First-principles data

trigonal Al₆P₃AsSb₂ (P3m1), +1% uniaxial strain along [0001] by r2SCAN meta-GGA -> wavenumber of the lowest-lying optical phonon at the Brillouin zone centre (negative if imaginary) 41.53 cm^-1, average κL at room temperature 26.22 W m-1 K-1, lattice thermal conductivity perpendicular to the c axis at room temperature 33.90 W m-1 K-1, average lattice thermal conductivity of the isotopically pure crystal at room temperature 26.44 W m-1 K-1
cubic Zr₃As₄ (I-43d) by r2SCAN+SOC -> average DOS within approximately ±0.4 eV of the Fermi level 0.208 states/eV per atom
rhombohedral BaIn₂PbO₆ (R-3) by r2SCAN meta-GGA -> E_form -1.83 eV/atom
Pd2In3 (P-3m1), +2% uniaxial strain along [11-20], other dimensions held by HISS -> wavenumber of the lowest-lying optical phonon at the Brillouin zone centre (negative if imaginary) 86.16 cm^-1
tetragonal Sc₃Pd₂Zn (P4/mmm) by HSE06 hybrid DFT -> average DOS within approximately ±0.2 eV of the Fermi level 0.434 states/eV per atom, GH 44.62 GPa, aggregate Young's modulus Y (VRH) 116.3 GPa, elastic constant C11 156.2 GPa, elastic constant C12 81.40 GPa, elastic constant C13 66.17 GPa
monoclinic HgZnSeTe (Cc) by Stillinger-Weber (force field) -> wavenumber of the lowest-lying optical phonon at the Brillouin zone centre (negative if imaginary) 62.78 cm^-1
rhombohedral Ga₂Al₂BP₅ (R3m) by MS0 (remark: doubtful: it includes the strain energy of another functional's geometry) -> E_form -0.44 eV/atom
tetragonal MoCu₆Zn (P4/mmm) by MACE-MPA-0 (machine-learned potential) -> elastic constant C44 82.35 GPa, Poisson's ratio (Hill) 0.360, isotropic aggregate VP 4.739 km s⁻¹, aggregate shear-wave velocity VS 2.218 km s⁻¹, Debye temperature (elastic) 317.3 K
rhombohedral Al₂GaP₃ (R3) by PET-OMAD-S (machine-learned potential) -> average volume per atom 20.4 Å3/atom
CoPdNi2 (R3m), +2.4% biaxial strain in the (0001) plane by HISS -> computed Eg 0.00 eV
cubic Cd₄SiGeO₈ (F-43m), on the lattice of Zn4SiGeO8 by DD-r2SCANH -> computed direct band gap 5.201 eV
monoclinic Cu₂ZrS₃ (C2/m) by GGA-PBEsol -> B0 61 GPa